1. reactant complex of the gas-phase oxidative addition WCp2 + N2H4 → W(NH2)2Cp2, triplet: ωB97X-D3(BJ) length of the N-N bond cleaved in the reaction 1.43 angstrom, Mayer index for the N–N bond that undergoes scission 1.09, W–N distance for the shorter bond formed in the reaction 3.85 angstrom, Mayer BO of the shorter W-N bond created by the reaction 0.03, W–N distance for the longer bond formed in the reaction 4.01 angstrom, tungsten–nitrogen Mayer bond order for the longer bond formed during the reaction 0.00
2. alpha-aluminum(III) oxide [No. 167], Y-Cl pair (Y(Al)–Cl(O)), charge +2, spin 1/2, about C1 symmetry, nucleus: O with 4 Al at 1.87 to 2.01 Å, 2.47 Å from the atom with the most spin: PBEsol on HSE06 geometries (remark: the sign means little, as η is near 1) ¹⁷O nuclear quadrupole coupling e²Qq/h -0.83 MHz
3. the gas-phase dissociative ionization e⁻ + AsMe2(NEt2) → AsMe(NEt2) + CH3⁺ + 2 e⁻: ωB97M-V//ωB97X-D3(BJ) (remark: not checked against measurements) thermochemical onset at 0 K 12.32 eV
4. wurtzite AlN [P63mc], O on N's site next to Zr on Al's site, charge 0, spin 1, about Cs symmetry, nucleus: Zr with 4 N at 2.10 to 2.69 Å and 1 O at 2.21 Å, part of the defect and with the most spin: DD-PBE0 on HSE06 geometries (remark: hardly checked against measurements for such a metal; the ground state is unsure; the orbital term is left out, and may be large; the isotropic part lacks core polarization) ⁹¹Zr anisotropic hyperfine coupling constant b (A∥ = a + 2b) -7.03 MHz
5. gaseous TiEtCl3, name: trichloro(ethyl)titanium: binary-encounter-Bethe (BEB) theory on G0W0 levels//ωB97X-D3(BJ) (remark: not checked against measurements) Maxwellian electron-impact ionization rate coefficient at Te = 2 eV 3.3e-16 m³/s, Maxwellian electron-impact ionization rate coefficient at Te = 3 eV 3.3e-15 m³/s, Maxwellian electron-impact ionization rate coefficient at Te = 5 eV 2.5e-14 m³/s, Maxwellian electron-impact ionization rate coefficient at Te = 10 eV 1.3e-13 m³/s
6. second reaction intermediate of Si-O bond breaking in the wet etching of SiO₂ by aqueous HF₂⁻ (cluster model SiF₃-OSiH₃), 4 further explicit waters, etchant at 1 mol/L, associative path; at this point: adduct: ωB97M-V/SMD//B3LYP-D4 WBI(Si–O_leaving) 0.40, net atomic charge of the silicon centre from intrinsic atomic orbitals 2.00 e, net atomic charge of the leaving O from IAO population analysis -0.86 e
7. H₃PO₄-facilitated rupture of the Si–N linkage Si(NH₂)₂-NH by H2O in a cyclic Si(NH₂)₂NH(SiH₂NH)₃ cluster model of silicon nitride under aqueous conditions, 3 further explicit waters, etchant at 1 mol/L, associative path: r²SCAN-D4/SMD//B3LYP-D4 (remark: this method missed its lab check; probably overstates the barrier, as another protonated group would leave first; another path, with a much lower barrier, may be taken instead; ωB97M-V's Si-N barriers are far below those from measured etch rates) ΔG‡ at 25 °C (maximum rise in G from the reactants or any prior minimum) 53.8 kJ mol⁻¹, log10 of the Eyring rate constant per bond (s⁻¹) at 25 °C and 1 M etchant 3.4
8. amorphous In-Ga oxide (In:Ga = 1:2), Ga atom (bonded to 5 O; 2.63 Å from the defect) at an O vacancy (charge 0; the missing O was bonded to 2 Ga; nearest metals Ga at 1.6 Å, Ga at 1.7 Å, Ga at 2.6 Å, In at 3.3 Å and In at 3.5 Å): r2SCAN meta-GGA (remark: not checked against measurements; a learned potential made the glass; with the core hole its sign may differ) initial-state Ga 1s core-level shift (CLS) from the mean Ga binding energy in the defect-free film -0.10 eV, initial-state Ga 1s core-level binding energy shift relative to the same atom in the defect-free structure -0.01 eV
9. dissociation of gaseous Cr(CO)₄(PF₃) into Cr(CO)₄ and PF₃: r²SCAN-D4//ωB97X-D3(BJ) (remark: not checked against measurements) bond dissociation energy D_0 1.65 eV
10. amorphous mixed oxide of indium, gallium and zinc in the atomic proportions 1:4:1, O atom (bonded to 3 Ga; 3.84 Å from the defect) at interstitial H (charge -1; as H on metal; nearest metals In at 1.7 Å, Ga at 2.6 Å, In at 2.7 Å, Ga at 2.8 Å and Zn at 2.8 Å): HSE06 on r²SCAN geometries (remark: such values missed their lab check; a learned potential made the glass; usually not the lowest form at this charge) ¹⁷O NMR quadrupolar coupling parameter C_Q 5.93 MHz
11. Si–N bond scission by aqueous HF/H₃PO₄ in the SiN_x model cluster Si(NH₂)₃-NH₂, 3 further explicit waters, etchant at 1 mol/L, its parts already together, an alternative to the lowest path found, associative path: r²SCAN-D4/SMD//B3LYP-D4 (remark: this method missed its lab check; rough, as a constrained structure stands in for a saddle; ωB97M-V's Si-N barriers are far below those from measured etch rates) ΔG‡ at 25 °C (maximum rise in G from the reactants or any prior minimum) 37.7 kJ mol⁻¹
12. amorphous oxide of Ga and Zn in the atomic ratio 5:1, Ga atom (bonded to 4 O; 3.88 Å from the defect) at interstitial H (charge +1; as a hydroxyl; nearest metals Ga at 2.3 Å, Zn at 2.4 Å, Zn at 2.8 Å, Ga at 3.0 Å and Ga at 3.3 Å): HSE06 on r²SCAN geometries (remark: such values missed their lab check; a learned potential made the glass) ⁷¹Ga quadrupole coupling constant (C_Q) -26.6 MHz
13. H-covered buckled-dimer Si₀.₅Ge₀.₅(100)-p(2×2) (8.2 H per nm², starting from the bare surface), 1.23 nm² cell: r²SCAN+rVV10 (remark: a rebuilt layer, which a real surface needn't reach; one random arrangement of the alloy) mean Bader charge of added H bonded to 1 Ge -0.31 e, mean H-Ge bond distance for added H coordinated to 1 Ge 1.536 angstrom
14. reaction CF* → C* + F* on Ru(0001) precovered with 3.9 CN per nm², 1.02 nm² cell: rev-vdW-DF2 (remark: not checked against measurements) ΔE of reaction with adsorbates at infinite separation 0.15 eV
15. hexagonal lanthanum sesquioxide [No. 164], Si-Al pair (Si(La)–Al(La)), charge -1, C1 symmetry, atom: the defect's Al, with 4 O as neighbours: r2SCAN meta-GGA (remark: the structure may be metastable in r2SCAN) Einstein wavenumber ν̃_E in the stiffest direction with the remaining atoms held fixed 532 cm⁻¹, middle principal Einstein frequency of the atom with the rest of the lattice held fixed 504 cm⁻¹, lowest principal Einstein frequency of the atom with the rest of the lattice held fixed 448 cm⁻¹
16. Si(100)(2×1) with 0.5 ML NH₂ and 0.5 ML H paired on each dimer, with NH₂ confined to one side of the row, surface N atom (bonded to H and Si, and to In of the adsorbate; level with the adsorbate-free surface's top heavy atom) beside the adsorbed product of the step N-H* + InMe3 → N-InMe2* + CH4, coverage 0.85 per nm²: r²SCAN ΔSCF on r²SCAN+rVV10 geometries (remark: its lab check passed, but had no case like this; the product may have lower forms) N 1s core ionization energy (relative to the vacuum level of the surface with no adsorbate, calibrated using one experimental peak) 400.74 eV
17. reactant complex of the gas-phase ligand exchange SiH2I2 + Al(N(CH3)2)3 → SiHI2N(CH3)2 + AlH(N(CH3)2)2, singlet: ωB97X-D3(BJ) r_Al–H (bond formed during the reaction) 3.33 angstrom, Mayer bond order of the Al–H bond formed in the reaction 0.02
18. amorphous oxide of Ga and Zn in the atomic ratio 1:2, Zn atom (bonded to 3 O and 1 H; to 4 O without the defect; 1.75 Å from the defect) at an O vacancy holding one H (charge +1; as H on metal; the missing O was bonded to 1 Ga and 2 Zn; nearest metals Ga at 1.8 Å, Zn at 1.9 Å, Zn at 2.6 Å, Zn at 3.4 Å and Ga at 3.4 Å): LAK on r²SCAN geometries (remark: such values missed their lab check; a learned potential made the glass) electric quadrupole interaction constant C_Q(⁶⁷Zn) -11.7 MHz
19. WBr₅···HN(CH₃)₂ reactant complex on the gas-phase protonolysis pathway to W(N(CH₃)₂)Br₄ + HBr, doublet: ωB97X-D3(BJ) tungsten–bromine distance for the bond that the reaction cleaves 2.47 angstrom, Mayer bond order of the reaction's scissile W–Br bond 1.05, hydrogen–nitrogen distance for the bond that the reaction cleaves 1.02 angstrom, Mayer bond order of the reaction's scissile H–N bond 0.94, r_W–N (bond formed during the reaction) 2.34 angstrom, Mayer bond order of the W–N bond formed in the reaction 0.42
20. reactant complex of the gas-phase oxidative addition IrCp + CH3OH → IrH(CH3O)Cp, triplet: ωB97X-D3(BJ) oxygen–hydrogen distance for the bond that the reaction cleaves 0.96 angstrom, Mayer bond order of the reaction's scissile O–H bond 0.95, r_Ir–O (bond formed during the reaction) 2.16 angstrom, Mayer bond order of the Ir–O bond formed in the reaction 0.31, r_Ir–H (bond formed during the reaction) 2.63 angstrom, Mayer bond order of the Ir–H bond formed in the reaction 0.00
21. reaction Co(iPr-amd)2* → Co(iPr-amd)* + iPr-amd* on Co/Si-terminated CoSi(100) precovered with 20.5 Co per nm², 1.56 nm² cell, iPr-amd: N,N'-diisopropylacetamidinate: harmonic transition-state theory on r²SCAN+rVV10//rev-vdW-DF2 (remark: the same calculation in rev-vdW-DF2 missed its lab check on clean surfaces' barriers; the energy of spin polarization is rev-vdW-DF2's; only an estimate, as no saddle converged; the slab's lower magnetic state isn't used; may be too fast, as any rise to the separated fragments isn't counted; may be off by tenths of an eV, from the treatment of spin; may be bound too weakly, as this method favours another spin) log10 k_fwd (s⁻¹) at 200 °C 4.0, log10 k_fwd (s⁻¹) at 300 °C 5.5, log10 k_fwd (s⁻¹) at 400 °C 6.5
22. platinum dialuminide [No. 225], freestanding (110) thin film (t = 0.21 nm), 1 atomic layer: PBEsol on rescaled r²SCAN geometries (remark: this method missed its lab check on elements' work functions) work function Φ 4.48 eV
23. HfSiO4 [I41/amd], Al on Si's site next to B on Si's site, in its lowest form at each charge: r2SCAN meta-GGA (remark: not checked against measurements) lowest principal elastic dipole moment at charge 0 (positive sign: defect expands the lattice) -2.3 eV, intermediate eigenvalue of the elastic dipole tensor in charge state 0 (positive for lattice expansion) 8.3 eV, maximum eigenvalue of the elastic dipole tensor Pij for q = 0 (positive = expansive) 9.5 eV
24. adsorbed Y monomer on the clean (0001) surface of beta-Si₃N₄: r²SCAN+rVV10 (remark: this method missed its lab check on metal adatoms; the surface is metastable, as it has a lower form; one such structure, met by chance) E_ads relative to the isolated atom, incorporated or surface-restructured configuration -7.860 eV